Computed values

With PBEsol, we obtain for a neutral Ti vacancy in BaTiO3 (Pm) (30-atom cell, from the pure elements) a ΔEf of 14.56 eV.
With LDA, we obtain for a neutral Se-on-Mo antisite in MoSSe (P-3m1) (24-atom cell, from the pure elements) (remark: doubtful: it includes the strain energy of another functional's geometry) a ΔEf of 5.45 eV.
With PBE, we obtain for a neutral Ag vacancy in AgGaSbCl (R3m) (28-atom cell, from the pure elements) a ΔEf of 0.04 eV.
Calculations on the V_Mg^{×} defect in CdI2-type I2Mg (P-3m1, no. 164) (27-atom cell, I-rich growth conditions) with PBE+D3(BJ) yield a ΔEf of 0.62 eV.
Calculations on a neutral C interstitial in CrAsBr (R3m) (24-atom cell, from the pure elements) with PET-OMat-S (machine-learned potential) yield a ΔEf of 1.50 eV.
With PBE+D3(BJ), we obtain for the V_O^{×} defect in NaCl-type BaO (32-atom cell, Ba-rich growth conditions) (remark: doubtful: it includes the strain energy of another functional's geometry) a ΔEf of 1.13 eV.
With MACE-MPA-0+D3(BJ) (machine-learned potential), we obtain for the Mo_W^{×} defect in ordered W0.5Mo0.5Se2 (P-6m2, no. 187) (24-atom cell, chemical potentials of the pure elements) a ΔEf of -0.42 eV.
With SevenNet-0+D3(BJ) (machine-learned potential), we obtain for the V_Se^{×} defect in ordered ZrS1.5Se0.5 (P3m1, no. 156) (24-atom cell, chemical potentials of the pure elements) a ΔEf of 2.55 eV.
With PBEsol, we obtain for the V_Ga^{×} defect in As5GaIn5Sb (P3m1, no. 156) (48-atom cell, chemical potentials of the pure elements) a ΔEf of 2.86 eV.
Calculations on the V_Be^{×} defect (12-fold site) in AlBe4Cu (Cm, no. 8) (referenced to the elemental phases, 36 atoms per supercell, biaxial ε∥ = -4.5% in (110)) with PW91 (remark: doubtful: it includes the strain energy of another functional's geometry) yield a ΔEf of 0.21 eV.
Calculations on the Fe_Al^{×} defect in AlCo2Fe (Fm-3m, no. 225) (32-atom cell, chemical potentials of the pure elements) with PET-OMat-S (machine-learned potential) yield a ΔEf of 1.30 eV.
Calculations on a neutral Al vacancy (next to 10 Al and 2 Ti) in TiAl3 (Cmmm) (36-atom cell, Ti-rich) with PBEsol yield a ΔEf of 0.38 eV.
With MACE-MPA-0 (machine-learned potential), we obtain for the V_Cs^{×} defect in CsLuS2 (P6_3/mmc, no. 194) (32-atom cell, chemical potentials of the pure elements) a ΔEf of 1.87 eV.
Calculations on the Si_Ge^{×} defect (site 2 of 5) in Ge5Si (P3m1, no. 156) (24-atom cell, Ge-rich growth conditions) with SevenNet-0 (machine-learned potential) yield a ΔEf of -0.01 eV.
Calculations on a neutral Mn interstitial in MnZrO3 (R-3) (40-atom cell, from the pure elements) with optB86b-vdW (remark: doubtful: it includes the strain energy of another functional's geometry) yield a ΔEf of 4.35 eV.
With PET-OMat-S (machine-learned potential), we obtain for the H_i^{×} defect in CWZr (P3m1, no. 156) (27-atom cell, chemical potentials of the pure elements) a ΔEf of -0.65 eV.
With SevenNet-l3i5 (machine-learned potential), we obtain for the V_Cl^{×} defect in Cl3Cs2F3Tl2 (R3m, no. 160) (30-atom cell, chemical potentials of the pure elements) a ΔEf of 1.12 eV.
With SevenNet-0 (machine-learned potential), we obtain for the Sb_Ga^{×} defect in ordered Ga0.5Al0.5Sb (R3m, no. 160) (28-atom cell, chemical potentials of the pure elements) a ΔEf of 0.90 eV.
With PET-OMat-S (machine-learned potential), we obtain for the S_i^{×} defect in Mg3S2Te2Zn (Cmm2, no. 35) (32-atom cell, chemical potentials of the pure elements) a ΔEf of 0.32 eV.
Calculations on the V_Zr^{×} defect (next to 3 C and 3 N) in CNZr2 (P-3m1, no. 164) (36-atom cell, chemical potentials of the pure elements) with MACE-MPA-0 (machine-learned potential) yield a ΔEf of 5.62 eV.
With LDA, we obtain for the V_Ta^{×} defect in CrMo2N4Ta (P-6m2, no. 187) (32-atom cell, chemical potentials of the pure elements) (remark: doubtful: it includes the strain energy of another functional's geometry) a ΔEf of 3.73 eV.
With LDA, we obtain for the Pt_Ge^{×} defect in Ge2Pt (Pnnm, no. 58) (24-atom cell, Pt-rich growth conditions) (remark: doubtful: it includes the strain energy of another functional's geometry) a ΔEf of 0.55 eV.
With PBE+D2, we obtain for the V_B^{×} defect in B6Ca (Pm-3m, no. 221) (56-atom cell, B-rich growth conditions) (remark: doubtful: it includes the strain energy of another functional's geometry) a ΔEf of 4.72 eV.
Calculations on the Zr_Ni^{×} defect (next to 1 Hf, 4 Sn and 3 Zr) in HfNi2Sn2Zr (R3m, no. 160) (24-atom cell, chemical potentials of the pure elements) with LDA yield a ΔEf of 6.19 eV.